| Formula | Symmetry | System | Method | Remark | Result |
|---|---|---|---|---|---|
| the aqueous cleavage of the Si-Si bond of SiH2-Si on an edge of a ten-atom cage cut from silicon and capped with H, as on a (100) face (a cluster model of silicon) by HF2⁻ | - | 3 further explicit waters, etchant at 1 mol/L, associative path | ωB97M-V/C-PCM//B3LYP-D4 | this method missed its lab check; no saddle was found, so a constrained structure stands in for it | ΔG(TS2, Si–Si cleavage) vs. separated reactants at 25 °C 93.8 kJ mol⁻¹ |
| the aqueous cleavage of the Ge-O bond of GeCl3-OGeH3 (a cluster model of GeO2) by HF with H3O⁺ | - | 3 further explicit waters, etchant at 1 mol/L, its parts already together, associative path | LC-ωPBE-D3(BJ)/SMD//B3LYP-D4 | this method missed its lab check | maximum Gibbs energy rise from the reactants or any minimum to a later transition state at 25 °C 53.7 kJ mol⁻¹; log10 of the per-bond transition state theory rate in s⁻¹ at 25 °C with 1 M preformed etchant complex 3.4 |
| Ru(acac)3 adsorbed on bare Cu(111) | - | coverage 0.67 per nm², intact | r2SCAN+rVV10 | this method missed its lab check | adsorption energy (negative if bound) -1.22 eV |
| Si3N4-on-silicon system with (111) substrate orientation | - | N atom (bonded to 1 H at 1.01 Å and 2 Si at 1.70 to 1.75 Å; 4.6 Å into the amorphous Si3N4 from the interface) in a stack | PBEsol ΔSCF on HSE06 geometries | atoms' shifts narrowly missed their lab check; one small model of the interface | ΔBE(N 1s) vs. the amorphous Si3N4 interior mean 0.32 eV; ΔE_B(N 1s, initial state) relative to the amorphous Si3N4 interior mean 0.01 eV; final-state contribution to the N 1s core-level shift relative to the mean line inside the amorphous Si3N4 0.31 eV |
| substitutional N at the O site in a-InGaZnO with In:Ga:Zn = 1:2:1 | - | oxygen position formerly bound to gallium (1.85 Å), zinc (1.94 Å) and indium (2.27 Å) | hybrid DFT (HSE06) | a learned potential made the glass; not checked against measurements, and a related check on crystals missed; a single hole may be bound too weakly; one site in one model | donor ionization energy (+/0) 1.55 eV; (0/−) thermodynamic transition level below the conduction band edge 0.59 eV; (+/0) thermodynamic transition level above the valence band edge 1.20 eV; acceptor ionization energy (0/−) 2.15 eV |
| V2N | P-31m | aluminum atom occupying a vanadium lattice site (Al_V), element-rich limits at μ_i = μ_i(pure element) or where a vacancy formation energy reaches zero, other compounds neglected | optB86b-vdW on r2SCAN geometries | not checked against measurements | Al impurity formation energy in the V-rich limit, referenced to bulk Al 1.25 eV; Al impurity formation energy in the N-rich limit, referenced to bulk Al -0.39 eV |
| (10-10) Al2O3 surface | R-3c | α-Al2O3 structure type, 12.4 Å slab optimized in a (1×1) cell, interlayer distance 1.15 Å at the cut, top and bottom terminated by O, for O lying 0.02 Å under the highest surface atom | DFT (r2SCAN) | may depend on the slab's thickness | atomic displacement along the outward surface normal from the bulk-truncated position 0.13 Å; in-plane shift Δr_∥ from the bulk lattice site 0.24 Å; QTAIM atomic charge -1.62 e; minimum O-Al distance 1.693 Å |
| the gas-phase dissociative ionization e⁻ + H3PO4 → PO(OH)2⁺ + OH + 2 e⁻ | - | parent molecule: phosphoric acid | CCSD(T)//ωB97X-D3(BJ) | not checked against measurements | reaction threshold energy from thermochemistry at 0 K 13.26 eV |
| monoclinic HfO2 | P2_1/c | rhenium atom occupying a hafnium lattice site (Re_Hf), global-minimum configuration found for each charge state | DD-r2SCAN | not checked against measurements | charge-state -1 relaxation volume, Fermi level pinned to the valence band edge 3.1 Å^3; V_rel (q = -1, E_F = CBM) 1.9 Å^3 |
| Co at the coincidence interface of Cu(111) with N-terminated TiN(111) | - | one solute atom per 0.66 nm², matched at 4:3 surface cells, rotated by 30°, TiN strained by -2.4% and -2.4% | RPBE | the same calculation in r2SCAN missed its lab check; an idealized interface, with no sites tried inside the TiN | ΔW_sep per solute atom (Rice-Wang), solute on the TiN fracture surface, negative for embrittlement -0.56 eV |
| CH3F(ads) → CH3(ads) + F(ads) on CoSi(100) with mixed Co/Si termination | - | - | rev-vdW-DF2 | this method missed its lab check | intrinsic activation energy of the surface step, from the adsorbed reactant 0.89 eV; apparent activation energy relative to the gas-phase reactant 0.54 eV |
| AlH(CH3)2I(ads) → AlH(CH3)2(ads) + I(ads) on Al-terminated θ-phase CuAl2(001) | - | - | harmonic transition-state theory on rev-vdW-DF2 | this method missed its lab check on barriers | base-10 logarithm of the forward reaction rate constant in s⁻¹ at 200 °C 12.3; base-10 logarithm of the forward reaction rate constant in s⁻¹ at 300 °C 12.3; base-10 logarithm of the forward reaction rate constant in s⁻¹ at 400 °C 12.2; log10(k_rev/s⁻¹) at 300 °C, per site at unit coverages 11.6 |
| wurtzite GaN | P6_3mc | phosphorus atom occupying a gallium lattice site (P_Ga), charge +2, C3v symmetry, local vibrational mode: the 3rd highest of 5, mainly a stretch of N-P | DFT (r2SCAN) | may lie within the host's longitudinal optical band | squared amplitude of the normalised mass-weighted eigenvector on one N atom at a distance of 1.70 Å from the defect P 0.53; mode kinetic energy fraction on the defect P 0.24; angle of the mode eigenvector to the crystallographic c axis at the defect's phosphorus atom 1 ° |
| an isolated pair of neutral Cr and Y atoms | - | lowest electronic state found, the interaction energy over the bare nuclei's repulsion | scalar-relativistic r2SCAN | not checked against measurements | Coulomb screening factor for atoms 0.25 Å apart 0.180; Coulomb screening factor for atoms 0.3 Å apart 0.143; Coulomb screening factor for atoms 0.35 Å apart 0.112; Coulomb screening factor for atoms 0.4 Å apart 0.0882; Coulomb screening factor for atoms 0.45 Å apart 0.0711; Coulomb screening factor for atoms 0.5 Å apart 0.0581 |
| Si3Ge (P-4m2) doped with indium to 7.5×10²⁰ cm⁻³ (6.25% of the germanium sites) | - | ordered alloy phase, periodic dopants in the neutral charge state, undoped r2SCAN lattice vectors, spin-orbit effects omitted | HSE06 on r2SCAN geometries | not checked against measurements | scattering potential of the dopant for valence band holes (product of cell volume and r.m.s. matrix element, wave vector change 0.57 Å⁻¹, 0.32 eV from the band edge) 150 eV Å³ |
| removal of one neutral fluorine atom from MoO2F⁺ in vacuum to leave MoO2⁺ | - | - | ωB97M-V//ωB97X-D3(BJ) | not checked against measurements | D(0 K) 4.85 eV |
| water-solvated [Nb(SO4)(OH)3(H2O)2] complex | - | distorted octahedral, singlet, ligand bound by 1 sulfuryl O; ligand, in any protonation state: sulfate | ωB97M-V/SMD//B3LYP-D4 with no outer waters | - | HOMO eigenvalue -10.456 eV; lowest virtual orbital energy ε_L (possibly a diffuse state) -0.049 eV; solvation energy from a continuum solvent model -218.5 kJ mol⁻¹; electric dipole moment 17.84 D |
| beta-Si3N4 | P6_3/m | phosphorus atom occupying a nitrogen lattice site (P_N), charge +2, C3 symmetry, atom: the defect's P, with 1 N and 3 Si as neighbours | RPBE at r2SCAN's lattice | - | Einstein frequency along the stiffest axis (all other atoms fixed) 500 cm-1 |
| WF3* dissociation to WF2* + F* at the (110) surface of tungsten | - | - | optB88-vdW//rev-vdW-DF2 | the same calculation in rev-vdW-DF2 missed its lab check | intrinsic activation energy of the surface step, from the adsorbed reactant 0.66 eV |
| hydrogenated amorphous SiC with 42 atomic percent hydrogen (simulated as Si40C44H60) | - | one NO molecule | rev-vdW-DF2 on r2SCAN+rVV10 geometries | not checked against measurements; the glass is a bond-switching model; the search can miss sites where the gas takes an electron or reacts | incorporation energy at the lowest-energy site (relative to the isolated gas species, negative if bound, median of 5 supercells) -0.23 eV |
| the asymmetric 91° grain boundary (9 -1 2)/(0 1 -5) in C11b WSi2 | - | - | DFT (r2SCAN) | a lower structure may exist | largest-hole radius (distance to nearest atomic nucleus) 2.17 Å |
| InGaZnO4 (amorphous) | - | O atom (bonded to 4 In; 3.12 Å from the defect) at interstitial H (charge -1; as H on metal; nearest metals Ga at 1.8 Å, In at 2.0 Å, Ga at 2.9 Å, In at 2.9 Å and In at 3.0 Å) | DFT (r2SCAN) | not checked against measurements; a learned potential made the glass; usually not the lowest form at this charge; without the cell's charged background, about 0.2 eV higher per unit of positive charge; with the core hole its sign may differ | initial-state O 1s core-level binding energy shift relative to the O average in the defect-free film -0.23 eV; initial-state O 1s core-level binding energy shift relative to the same atom in the defect-free structure -0.28 eV |
| polar orthorhombic (Pca21) HfO2 with Sr on 6.25% of the cation sites and compensating vacancies on 3.12% of the O sites | - | Hf30Sr2O62 SQS (one configuration), (111) film, in-plane strain +2% biaxial, single domain, long axis labelled 1, polarization axis labelled 3 with its sense taken from the fluorite parent | DFT (LDA) | not checked against measurements; the polar phase is strongly distorted | elastic tensor component C44 79 GPa; elastic tensor component C55 64 GPa; elastic tensor component C66 70 GPa |
| the reaction CCHCHCHC(C)CHC* → CCHC(C)CHCCHC* + H* on Ru(10-11) | - | - | harmonic transition-state theory on r2SCAN+rVV10//rev-vdW-DF2 | the same calculation in rev-vdW-DF2 missed its lab check on barriers | base-10 logarithm of the forward reaction rate constant in s⁻¹ at 200 °C 5.4; base-10 logarithm of the forward reaction rate constant in s⁻¹ at 300 °C 6.8; base-10 logarithm of the forward reaction rate constant in s⁻¹ at 400 °C 7.8; log10(k_rev/s⁻¹) at 300 °C, per site at unit coverages 1.6 |
| an O vacancy in amorphous In-Zn oxide (In:Zn = 2:1) | - | 168-atom sample no. 1 | HISS + transition-state theory with r2SCAN prefactors | a learned potential made the glass; not checked against measurements | E_a of defect diffusion in charge state +2, 100–400 °C 0.94 eV; log₁₀(D₀ / cm² s⁻¹) for charge state +2, 100–400 °C -0.4 |
| zinc-blende GaSb | F-43m | Mo on Ga's site | r2SCAN+rVV10 with HSE06 band edges | an unsure finite-size correction; spin-orbit coupling matters here, and is left out; less sure for a partly filled d or f shell | (+/0) thermodynamic transition level above the valence band edge 0.38 eV; donor ionization energy (+/0) 0.50 eV |
| a free-standing (10-10) film of 6 cation layers cut from wurtzite (P63mc) ZnO | - | 2×1 cell, with 2 NH3 taken up on each face per 34 Å² cell | one-shot HSE06 on r2SCAN+rVV10 orbitals and geometries | not checked against measurements | surface formation energy (mean of both faces, relative to the crystal and free NH3 at 0 K) 0.12 J m⁻²; energy with respect to bulk wurtzite (P63mc) and gas-phase NH3 at 0 K 20.9 meV per cation; adsorption energy per NH3 relative to the bare film (negative if favorable) -0.932 eV |
| polar orthorhombic HfO2 (space group 29) with a cation-site Ti fraction of 12.5% | - | film orientation (111), -2% biaxial strain, Hf28Ti4O64 simulation cell, one quasi-random structure | r2SCAN+rVV10 | - | mean Z* of Ti 5.19 e; mean Z* of Hf 5.26 e; mean Z* of O -2.62 e |
| amorphous Ga-Zn mixed oxide with a molar Ga-to-Zn ratio of 2:1 | - | O atom (bonded to 2 Ga and 1 Zn; 2.85 Å from the defect) (the higher in coupling of 2 such) at an O vacancy holding two H (charge 0; as two H on metals; the missing O was bonded to 3 Ga; nearest metals Ga at 1.6 Å, Ga at 2.2 Å, Ga at 3.1 Å, Zn at 3.2 Å and Ga at 3.3 Å) | LAK on r2SCAN geometries | such values missed their lab check; a learned potential made the glass | ¹⁷O quadrupolar coupling constant C_Q 4.97 MHz |
| CoSi2 | Fm-3m | free-standing 1.24 nm thick (100) film, 9 atomic layers, both faces Si-terminated, with 7.1 Cl atoms/nm² adsorbed in an ordered layer on the top face, 300 K, current along [011], by projection on atomic spheres | DFT (r2SCAN) | - | proportion of the total ballistic conductance G_bal in the chlorine adlayer 1.4 %; relative contribution of atomic layer 1 from the top (silicon) to the ballistic conductance 8.1 %; relative contribution of atomic layer 2 from the top (cobalt) to the ballistic conductance 18.5 %; relative contribution of atomic layer 3 from the top (silicon) to the ballistic conductance 4.1 %; relative contribution of atomic layer 4 from the top (cobalt) to the ballistic conductance 13.5 %; relative contribution of atomic layer 5 from the top (silicon) to the ballistic conductance 4.1 % |
| anatase TiO2 with 3 Ge for Ti in 8 formula units | - | one quasi-random cell, stress-free, space group P2, the ideal anatase cell's axes a ≤ b | r2SCAN+rVV10 | not checked against measurements; includes local shifts around the defects | average Ti polar off-centering along a 0.003 Å; site-averaged Ti polar displacement δ_b 0.003 Å; mean polar off-centring of titanium along the c axis 0.000 Å; ionic polarisation (point-charge model, formal valences) 0.2 μC cm⁻² |
| a shorted capacitor of tetragonal (P4mm) PbTiO3 (001) between Pt(001) electrodes | - | 25 cation planes thick, ending in TiO2, fcc Pt strained to fit the film, abrupt single-domain model | r2SCAN+rVV10 | not checked against measurements | through-thickness electric field in the film (positive along P, negative against it) -0.9 MV/cm |